| Compound | Space group | Theory | Result |
|---|---|---|---|
| TmP5 | P21/m, #11 | r²SCAN | square root of the per-axis mean-square displacement (MSD) of Tm at 298 K 0.078 Å; square root of the per-axis mean-square displacement (MSD) of P at 298 K 0.081 Å |
| KNOF2 | Pnma, #62 | r²SCAN | square root of the per-axis mean-square displacement (MSD) of K at 298 K 0.159 Å; square root of the per-axis mean-square displacement (MSD) of N at 298 K 0.173 Å; square root of the per-axis mean-square displacement (MSD) of O at 298 K 0.203 Å; square root of the per-axis mean-square displacement (MSD) of F at 298 K 0.178 Å |
| KZnBe3F9 | P-6c2, #188 | r²SCAN | square root of the per-axis mean-square displacement (MSD) of K at 298 K 0.158 Å; square root of the per-axis mean-square displacement (MSD) of Zn at 298 K 0.101 Å; square root of the per-axis mean-square displacement (MSD) of Be at 298 K 0.102 Å; square root of the per-axis mean-square displacement (MSD) of F at 298 K 0.135 Å |
| AuScSnS3 | Cmcm | r²SCAN | square root of the per-axis mean-square displacement (MSD) of Au at 298 K 0.118 Å; square root of the per-axis mean-square displacement (MSD) of Sc at 298 K 0.116 Å; square root of the per-axis mean-square displacement (MSD) of Sn at 298 K 0.141 Å; square root of the per-axis mean-square displacement (MSD) of S at 298 K 0.103 Å |
| BiIn2IrO8 | Cmmm, #65 | r²SCAN | square root of the per-axis mean-square displacement (MSD) of Bi at 298 K 0.062 Å; square root of the per-axis mean-square displacement (MSD) of In at 298 K 0.065 Å; square root of the per-axis mean-square displacement (MSD) of Ir at 298 K 0.051 Å; square root of the per-axis mean-square displacement (MSD) of O at 298 K 0.085 Å |
| LiLa2FeO6 | R-3, #148 | r2SCAN+U | square root of the per-axis mean-square displacement (MSD) of Li at 298 K 0.102 Å; square root of the per-axis mean-square displacement (MSD) of La at 298 K 0.077 Å; square root of the per-axis mean-square displacement (MSD) of Fe at 298 K 0.059 Å; square root of the per-axis mean-square displacement (MSD) of O at 298 K 0.094 Å |
| alpha-SrBr2 | - | r2SCAN+rVV10 | square root of the per-axis mean-square displacement (MSD) of Sr at 298 K 0.128 Å; square root of the per-axis mean-square displacement (MSD) of Br at 298 K 0.135 Å |
| ThOTe | P4/nmm | r2SCAN+rVV10 | square root of the per-axis mean-square displacement (MSD) of Th at 298 K 0.069 Å; square root of the per-axis mean-square displacement (MSD) of O at 298 K 0.082 Å; square root of the per-axis mean-square displacement (MSD) of Te at 298 K 0.078 Å |
| K3NaCr2O8 | C2/c | r²SCAN | square root of the per-axis mean-square displacement (MSD) of K at 298 K 0.147 Å; square root of the per-axis mean-square displacement (MSD) of Na at 298 K 0.119 Å; square root of the per-axis mean-square displacement (MSD) of Cr at 298 K 0.103 Å; square root of the per-axis mean-square displacement (MSD) of O at 298 K 0.160 Å |
| CsAlO2 | Fd-3m | r²SCAN | square root of the per-axis mean-square displacement (MSD) of Cs at 298 K 0.136 Å; square root of the per-axis mean-square displacement (MSD) of Al at 298 K 0.073 Å; square root of the per-axis mean-square displacement (MSD) of O at 298 K 0.125 Å |
| La2ScSbO7 | Imma, #74 | r²SCAN | square root of the per-axis mean-square displacement (MSD) of La at 298 K 0.075 Å; square root of the per-axis mean-square displacement (MSD) of Sc at 298 K 0.065 Å; square root of the per-axis mean-square displacement (MSD) of Sb at 298 K 0.052 Å; square root of the per-axis mean-square displacement (MSD) of O at 298 K 0.078 Å |
| CaFe3O(PO4)3 | P21/m, #11 | r2SCAN+U | square root of the per-axis mean-square displacement (MSD) of Ca at 298 K 0.090 Å; square root of the per-axis mean-square displacement (MSD) of Fe at 298 K 0.074 Å; square root of the per-axis mean-square displacement (MSD) of P at 298 K 0.071 Å; square root of the per-axis mean-square displacement (MSD) of O at 298 K 0.097 Å |
| pyrite-type PtP2 | Pa-3, #205 | r²SCAN | square root of the per-axis mean-square displacement (MSD) of Pt at 298 K 0.047 Å; square root of the per-axis mean-square displacement (MSD) of P at 298 K 0.055 Å |
| TiPdGe | P-62m | r²SCAN | square root of the per-axis mean-square displacement (MSD) of Ti at 298 K 0.077 Å; square root of the per-axis mean-square displacement (MSD) of Pd at 298 K 0.084 Å; square root of the per-axis mean-square displacement (MSD) of Ge at 298 K 0.077 Å |
| BaS4O13 | C2/c | r²SCAN | square root of the per-axis mean-square displacement (MSD) of Ba at 298 K 0.122 Å; square root of the per-axis mean-square displacement (MSD) of S at 298 K 0.130 Å; square root of the per-axis mean-square displacement (MSD) of O at 298 K 0.161 Å |
| Pt5Al3 | Pbam, #55 | r²SCAN | square root of the per-axis mean-square displacement (MSD) of Pt at 298 K 0.076 Å; square root of the per-axis mean-square displacement (MSD) of Al at 298 K 0.080 Å |
| HfFeRuSn | F-43m, #216 | r²SCAN | square root of the per-axis mean-square displacement (MSD) of Hf at 298 K 0.055 Å; square root of the per-axis mean-square displacement (MSD) of Fe at 298 K 0.063 Å; square root of the per-axis mean-square displacement (MSD) of Ru at 298 K 0.056 Å; square root of the per-axis mean-square displacement (MSD) of Sn at 298 K 0.059 Å |
| NiPtHfO6 | P42nm, #102 | r2SCAN+U | square root of the per-axis mean-square displacement (MSD) of Ni at 298 K 0.064 Å; square root of the per-axis mean-square displacement (MSD) of Pt at 298 K 0.055 Å; square root of the per-axis mean-square displacement (MSD) of Hf at 298 K 0.071 Å; square root of the per-axis mean-square displacement (MSD) of O at 298 K 0.080 Å |
| Ba8SrSb6 | R-3, #148 | r2SCAN+rVV10 | square root of the per-axis mean-square displacement (MSD) of Ba at 298 K 0.135 Å; square root of the per-axis mean-square displacement (MSD) of Sr at 298 K 0.154 Å; square root of the per-axis mean-square displacement (MSD) of Sb at 298 K 0.120 Å |
| KLi4Pd3F12 | Im-3, #204 | r²SCAN | square root of the per-axis mean-square displacement (MSD) of K at 298 K 0.105 Å; square root of the per-axis mean-square displacement (MSD) of Li at 298 K 0.123 Å; square root of the per-axis mean-square displacement (MSD) of Pd at 298 K 0.082 Å; square root of the per-axis mean-square displacement (MSD) of F at 298 K 0.106 Å |
| CaAg2S2 | P-3m1, #164 | r²SCAN | square root of the per-axis mean-square displacement (MSD) of Ag at 298 K 0.148 Å; square root of the per-axis mean-square displacement (MSD) of Ca at 298 K 0.102 Å; square root of the per-axis mean-square displacement (MSD) of S at 298 K 0.098 Å |
| CrSnRuO6 | P42nm | r2SCAN+U | square root of the per-axis mean-square displacement (MSD) of Cr at 298 K 0.054 Å; square root of the per-axis mean-square displacement (MSD) of Sn at 298 K 0.054 Å; square root of the per-axis mean-square displacement (MSD) of Ru at 298 K 0.049 Å; square root of the per-axis mean-square displacement (MSD) of O at 298 K 0.071 Å |
| tetragonal BiOBr | - | r2SCAN+rVV10 | square root of the per-axis mean-square displacement (MSD) of Bi at 298 K 0.093 Å; square root of the per-axis mean-square displacement (MSD) of O at 298 K 0.090 Å; square root of the per-axis mean-square displacement (MSD) of Br at 298 K 0.109 Å |
| BeP2 | P41212, #92 | r²SCAN | square root of the per-axis mean-square displacement (MSD) of Be at 298 K 0.083 Å; square root of the per-axis mean-square displacement (MSD) of P at 298 K 0.071 Å |